beta-Si3N4 (#176), defect pair of Ge incorporated on the Si sublattice and a N monovacancy (Ge_Si–V_N), defect charge -1, N site with CN = 3, host d(N–Si) = 1.73–1.74 Å / r2SCAN meta-GGA (remark: such values missed their lab check) / initial-state chemical shift of the N 1s binding energy with respect to the defect-free host, averaged over 2 atoms located 2.3 Å from the center of the defect -0.73 eV / initial-state ΔBE(N 1s) vs. defect-free crystal (single atom at r = 2.4 Å from defect center) -1.16 eV / initial-state ΔBE(N 1s) vs. defect-free crystal (single atom at r = 2.7 Å from defect center) -0.44 eV / initial-state ΔBE(N 1s) vs. defect-free crystal (single atom at r = 2.9 Å from defect center) -0.20 eV / initial-state ΔE_B(N 1s), defective minus perfect crystal, for a single atom 3.0 Å from the defect centre (lower signed value of 2 site types there) -0.38 eV / N 1s BE(defective) − BE(pristine), initial state only, single atom, higher-valued of 2 kinds of site at 3.0 Å from the defect centre -0.28 eV
amorphous Ga-Zn-O with Ga:Zn = 1:2, Zn atom (bonded to 4 O; 3.20 Å from the defect) at interstitial H (charge -1; as H on metal; nearest metals Zn at 1.6 Å, Zn at 1.8 Å, Zn at 2.8 Å, Zn at 3.2 Å and Ga at 3.3 Å) / r2SCAN meta-GGA (remark: such values missed their lab check; a learned potential made the glass; usually not the lowest form at this charge; includes a lasting rearrangement of the glass) / nuclear quadrupole coupling constant C_Q of ⁶⁷Zn -16.8 MHz / EFG tensor asymmetry 0.32
cyclo[CH(SiH3)CHCHCHCH] adsorbate on the Si-terminated (111) surface of CoSi2 / optB88-vdW//rev-vdW-DF2 (remark: the same calculation in rev-vdW-DF2 missed its lab check on binding energies) / harmonic ΔG_ads at 200 °C, 10 Pa 0.59 eV / harmonic ΔG_ads at 300 °C, 10 Pa 0.87 eV / harmonic ΔG_ads at 400 °C, 10 Pa 1.15 eV
appearance of O⁺ from gaseous AsOCl under electron impact (co-products: AsCl + 2 e⁻) / B2GP-PLYP-D3(BJ)//ωB97X-D3(BJ) (remark: not checked against measurements) / thermochemical reaction threshold ΔE(0 K) 18.84 eV
interstitial H near the interface of amorphous HfO2 on amorphous In2O3, 6.8 Å into the amorphous In2O3 from interface 2, bonded to 1 O at charge +1, bonded to 2 In at charge -1, Fermi level at the VBM of amorphous In2O3, against H2 molecules / r2SCAN meta-GGA (remark: one site in one model; its depth differs with its charge; not checked against measurements) / E_form(q = -1) 3.47 eV
asymmetric 43.2° grain boundary (5 -8 4)/(-10 -2 1) (Σ35) in L12 Ni3Si / PBEsol + Landauer transport (remark: the same calculation in r2SCAN missed its lab check on pure metals' clean boundaries; may depend on the cell's size; a form of nearly equal energy has another resistance; without spin, though a magnetic state lies lower) / specific resistance 10.5 fΩ m² / average electron reflection coefficient, incident from the (5 -8 4) grain 75.4 % / average electron reflection coefficient, incident from the (-10 -2 1) grain 73.5 % / conductance per area from the Landauer formula 0.07114 ×10¹⁵ S/m²
amorphous In-Ga-Zn oxide (In:Ga:Zn = 1:1:2), O atom (bonded to 2 In, 1 Ga and 1 Zn; 3.99 Å from the defect) at an O vacancy (charge 0; the missing O was bonded to 3 In and 1 Zn; nearest metals In at 1.8 Å, Zn at 1.8 Å, In at 2.2 Å, In at 2.9 Å and Zn at 3.7 Å) / r2SCAN meta-GGA (remark: not checked against measurements; a learned potential made the glass; with the core hole its sign may differ) / initial-state O 1s core-level binding energy shift relative to the O average in the defect-free film 0.04 eV / defect-induced initial-state shift in the O 1s binding energy of the same atom -0.15 eV
single rhodium atom on the (110) face of iridium / DFT (PBEsol) / d_min(adatom–Ir) at the lowest-energy adsorption site 2.53 angstrom / adatom z coordinate at its ground-state site, with the clean surface's topmost atom at z = 0 1.29 angstrom / Bader partial charge at the energetically preferred site 0.01 e / abs(m_s) of the adatom from Hirshfeld partitioning, lowest-energy adsorption site 0.00 μB
InGaZnO4 quenched into the amorphous state at 3 K ps⁻¹, Ga atom (bonded to 5 O; 3.63 Å from the defect) at an O vacancy (charge 0; the missing O was bonded to 2 Ga and 1 Zn; nearest metals Zn at 1.4 Å, Ga at 1.6 Å, Ga at 2.6 Å, Ga at 3.2 Å and Zn at 3.5 Å) / r2SCAN meta-GGA (remark: such values missed their lab check; a learned potential made the glass) / ⁷¹Ga NMR quadrupolar coupling parameter C_Q -12.5 MHz / EFG tensor asymmetry 0.69
gaseous InMe3(NCMe), name: (acetonitrile)trimethylindium / PBE0-D3(BJ)//ωB97X-D3(BJ) (remark: not checked against measurements) / VIE 7.97 eV / first adiabatic ionization energy 7.04 eV / EA (adiabatic) 0.22 eV / anion vertical electron detachment energy (VEDE) 1.78 eV
amorphous oxide with a metal composition of In:Ga:Zn = 2:1:3, O atom (bonded to 2 In and 1 Ga; 3.33 Å from the defect) at interstitial H (charge -1; as H on metal; nearest metals Zn at 1.6 Å, Zn at 1.9 Å, Zn at 2.8 Å, Zn at 3.0 Å and In at 3.1 Å) / r2SCAN meta-GGA (remark: such values missed their lab check; a learned potential made the glass; the structure isn't a minimum in HSE06; usually not the lowest form at this charge) / ¹⁷O C_Q 4.91 MHz / EFG tensor asymmetry 0.41
Hf0.75Zr0.25O2:Sc (Pca2₁, 6.25% cation-site substitution, 1.56% of O sites vacant for charge balance), σ = 0, single SQS configuration, Hf23Zr7Sc2O63 / HSE06 hybrid DFT (remark: not checked against measurements) / calculated energy gap (counting any defect levels) 5.15 eV
gas-phase reaction La(iPrCp)3 + NH3 → La(iPrCp)2(NH2) + iPrCpH / ωB97M(2)//PBE0-D3(BJ) (remark: not checked against measurements; the saddle lies below the separated products; the barrier from the reactants' complex may be much higher) / H_TS − ΣH(separated reactants) at 298 K, one step 96.8 kJ mol⁻¹
amorphous oxide with a metal composition of In:Ga:Zn = 3:1:2, Zn atom (neighbours O at 1.83, 1.89 and 2.00 Å; H at 1.69 Å; nearest metal Zn at 2.65 Å; 1.69 Å from the defect) at an O vacancy holding two H (charge +1; as two H on metals; the missing O was bonded to 2 In, 1 Ga and 1 Zn; nearest metals In at 2.1 Å, In at 2.1 Å, Ga at 2.3 Å, Zn at 2.8 Å and Ga at 3.3 Å) / LAK on r2SCAN geometries (remark: a learned potential made the glass; the isotropic part lacks core polarization; this form is never the stable one in HSE06) / ⁶⁷Zn Fermi contact coupling constant -68.2 MHz / principal ⁶⁷Zn hyperfine coupling constant of smallest magnitude -48.4 MHz / principal value of A(⁶⁷Zn) with the second-largest magnitude -65.2 MHz / principal value of A(⁶⁷Zn) with the largest magnitude -91.0 MHz
dissociative ionization of gaseous GeH2(SiH3) by electron impact to give GeH2 + SiH3⁺ + 2 e⁻ / PBE0-D3(BJ)//ωB97X-D3(BJ) (remark: not checked against measurements) / thermochemical reaction threshold ΔE(0 K) 10.38 eV
Ru(EtCp)(dmpd) adsorbed on Ru(0001) precovered with 0.6 dmpd per nm², 1.59 nm² cell, dmpd: 2,4-dimethylpentadienyl / r2SCAN+rVV10//rev-vdW-DF2 (remark: the same calculation in rev-vdW-DF2 missed its lab check on clean surfaces; it binds differently on the clean surface) / shift in adsorption energy vs. the clean surface (positive if weaker) 0.31 eV